First-principles data

- Ca2Cu2AsSb in Amm2: optB88-vdW volume per atom 22.3 A^3/atom
- K2MgZrS4 in #10: PBEsol (remark: without LO-TO splitting) ω_max(Γ) 320 cm-1